Calculated properties

Al<sub>6</sub>CuPt<sub>2</sub> in Immm, orthorhombic
functional: PBEsol
density of states N(E) averaged over approximately E<sub>F</sub> ± 0.4 eV: 0.394 states/eV per atom

D022 vanadium trialuminide in I4/mmm, tetragonal, Mn substituting for Al (site 1 of 2), x_Mn = 3.7%
functional: r2SCAN
density of states N(E) averaged over approximately E<sub>F</sub> ± 0.4 eV: 0.304 states/eV per atom
spin polarisation in the vicinity of the Fermi level: -20.63 %
total spin moment m<sub>s</sub> of the cell: 6.128 μB
highest spin magnetic moment among all atomic sites: 3.679 μB